DFT results

Formula & Case & Method & Remark & Adsorption energy, with more negative values meaning stronger binding [eV] \\
\hline
MoCl$_4$ adsorbed on Mo(110) with a precoverage of 10.7 NH nm⁻² & 1.12 nm² cell & r2SCAN+rVV10//rev-vdW-DF2 & the same calculation in rev-vdW-DF2 missed its lab check on clean surfaces; an adsorbed state may be short-lived & -3.08 \\